Relaxed structures from a DFT study of a recoiling O atom in Si2N2O; sinoite structure, axes c < b < a, bonded to 2 Si, 200-atom cell at 0 K, 18° from pointing at a bonded neighbour, on a line that passes 0.5 Å from the Si atom 1.6 Å ahead

They can include metastable forms, forms that only their symmetry keeps from distorting, and reference structures, such as a clean host or a free molecule. Many lattices were held, and may come from another functional. Learned potentials proposed many of the starting structures, and made any amorphous part.

A supercell after a recoil (80 N, 40 O and 80 Si atoms), relaxed in r2SCAN:
200
Lattice="8.8825 -5.4931 9.7056 -13.3237 2.7465 4.8528 0 -10.9861 -9.7056" pbc="T T T"
O 0.109 -9.832 -7.55
Si -1.463 -10.162 -7.285
N -1.817 -10.303 -5.608
N 2.043 -10.296 -5.605
N -2.416 -7.562 -5.607
O 0.123 -12.162 -5.173
O -4.342 -9.433 -5.155
O 0.105 -6.692 -5.133
Si -1.434 -11.818 -4.863
Si 1.678 -11.811 -4.86
Si -5.903 -9.071 -4.868
Si -2.777 -9.08 -4.866
Si -1.46 -6.342 -4.854
N -1.727 -11.677 -3.188
N 2.017 -11.664 -3.178
N -11.259 -8.921 -3.174
N -6.242 -8.92 -3.189
N -2.431 -8.923 -3.189
N 2.608 -8.927 -3.181
N -10.708 -6.167 -3.176
N -6.866 -6.185 -3.177
N -1.806 -6.193 -3.173
O 4.561 -12.529 -2.668
O -4.335 -7.028 -2.741
O 0.091 -4.298 -2.671
O -8.74 -9.788 -2.592
O 0.077 -9.769 -2.59
Si 2.982 -12.888 -2.425
Si -7.159 -10.136 -2.395
Si -1.502 -10.145 -2.409
Si 1.653 -10.148 -2.419
Si -11.642 -7.408 -2.427
Si -5.89 -7.401 -2.441
Si -2.782 -7.408 -2.437
Si -7.212 -4.668 -2.422
Si -1.472 -4.674 -2.419
O -4.042 -11.532 -2.085
N 6.487 -13.057 -0.759
N 2.576 -13.047 -0.755
N -2.011 -10.308 -0.753
N 2.043 -10.304 -0.754
N -6.181 -7.568 -0.751
N -6.844 -4.831 -0.75
N -2.402 -2.082 -0.752
N -6.67 -10.302 -0.746
N -2.501 -7.567 -0.743
N 2.593 -7.555 -0.748
N -10.689 -4.81 -0.743
N -1.844 -4.832 -0.747
N 2.002 -4.814 -0.739
O 4.531 -14.883 -0.265
O 0.059 -12.058 -0.26
O 4.53 -9.412 -0.255
O -8.758 -6.703 -0.274
O 0.066 -6.7 -0.265
O -4.345 -3.924 -0.256
O 0.098 -1.169 -0.238
Si 2.96 -14.557 -0.001
Si 6.105 -14.564 -0.006
Si -1.524 -11.794 0.015
Si 1.644 -11.802 -0.003
Si -5.651 -9.071 0.006
Si -3.026 -9.073 0.007
Si 2.961 -9.069 0.003
Si -7.183 -6.361 -0.009
Si -1.507 -6.357 0.004
Si -10.324 -6.33 0
Si 1.633 -6.333 0.003
Si -11.653 -3.586 0
Si -5.914 -3.588 0
Si -2.774 -3.591 0.005
Si -1.476 -0.842 0.005
N 2.602 -14.415 1.675
N 6.474 -14.422 1.669
N -6.839 -11.673 1.677
N -1.863 -11.669 1.69
N 2.005 -11.672 1.676
N 7.057 -11.683 1.676
N -6.184 -8.942 1.671
N -2.505 -8.935 1.678
N 2.576 -8.928 1.675
N -6.858 -6.2 1.671
N -1.829 -6.186 1.687
N 2.008 -6.176 1.679
N -11.308 -3.434 1.68
N -6.281 -3.44 1.675
N -2.413 -3.436 1.68
N 2.627 -3.425 1.687
N -10.712 -0.694 1.684
N -6.857 -0.686 1.676
N -1.842 -0.69 1.677
O 0.06 -9.806 2.149
O -4.352 -12.563 2.186
O 4.536 -12.559 2.161
O 4.508 -7.097 2.179
O -4.343 -7.009 2.191
O -8.791 -4.326 2.173
O 0.102 -4.312 2.197
O -4.35 -1.582 2.191
Si -2.784 -12.914 2.438
Si 2.964 -12.898 2.421
Si 6.105 -12.91 2.423
Si 1.627 -10.158 2.424
Si -7.185 -10.145 2.413
Si -1.513 -10.146 2.417
Si -5.899 -7.414 2.43
Si -2.785 -7.406 2.44
Si 2.934 -7.421 2.43
Si -10.362 -4.667 2.43
Si -7.222 -4.681 2.415
Si -1.471 -4.664 2.439
Si 1.675 -4.656 2.438
Si -11.667 -1.918 2.432
Si -5.921 -1.924 2.428
Si -2.777 -1.923 2.437
Si -7.222 0.83 2.423
N -2.416 -13.05 4.111
N 2.61 -13.047 4.098
N -1.834 -10.297 4.104
N 2 -10.304 4.101
N 7.051 -10.319 4.106
N -6.283 -7.572 4.099
N -2.405 -7.551 4.111
N 2.591 -7.565 4.107
N 6.458 -7.582 4.102
N -6.85 -4.833 4.088
N -1.848 -4.796 4.115
N 2.071 -4.81 4.108
N -6.3 -2.071 4.102
N -2.406 -2.056 4.11
N 2.621 -2.058 4.111
N -10.723 0.678 4.108
N -6.862 0.684 4.101
O 0.09 -12.178 4.584
O -4.335 -9.408 4.6
O 4.526 -9.44 4.575
O 0.097 -6.64 4.588
O -4.353 -3.901 4.639
O 4.587 -3.837 4.568
O -8.804 -1.181 4.583
Si 2.959 -9.081 4.85
Si -7.222 -6.341 4.848
Si -5.935 -3.59 4.839
Si -7.24 -0.826 4.841
Si -1.473 -11.812 4.851
Si 1.655 -11.823 4.85
Si -5.905 -9.08 4.853
Si -2.767 -9.063 4.862
Si 6.094 -9.097 4.856
Si -1.473 -6.306 4.863
Si 1.669 -6.317 4.858
Si -2.775 -3.555 4.889
Si 3.004 -3.564 4.856
Si -10.37 -0.835 4.858
Si -11.654 1.915 4.864
N -2.403 -8.913 6.537
N 2.619 -8.932 6.53
N 6.453 -8.944 6.531
N -6.866 -6.207 6.527
N -1.834 -6.153 6.538
N 2.028 -6.177 6.534
N 7.05 -6.193 6.524
N -6.357 -3.466 6.507
N 2.641 -3.43 6.534
N -6.893 -0.679 6.528
N -2.41 -3.377 6.562
O -4.456 -1.76 6.808
O 0.108 -9.793 7.029
O -4.342 -7.057 7.033
O 4.54 -7.058 7.035
O 0.107 -4.294 7.037
Si -1.459 -10.148 7.284
Si -5.907 -7.426 7.283
Si -2.769 -7.397 7.286
Si 2.97 -7.414 7.282
Si 6.106 -7.424 7.282
Si -7.256 -4.714 7.284
Si 1.675 -4.655 7.281
Si -1.47 -4.629 7.291
Si -6.081 -1.975 7.268
Si -2.762 -1.809 7.329
Si -10.319 0.837 7.295
N -6.291 -2.094 8.946
N -2.413 -7.561 8.962
N 2.604 -7.567 8.955
N -1.827 -4.822 8.965
N 2.033 -4.815 8.957
N 7.03 -4.827 8.953
N -2.378 -2.1 8.981
O 0.099 -6.682 9.448
O -4.345 -3.939 9.435
Si -1.467 -6.333 9.712
Si 1.666 -6.329 9.704
Si -5.913 -3.609 9.704
Si -2.771 -3.596 9.713
Si -7.16 -0.801 9.706
N -2.43 -3.444 11.395
O 0.091 -4.312 11.881
Si -1.477 -4.67 12.139
Si -5.918 -1.933 12.137
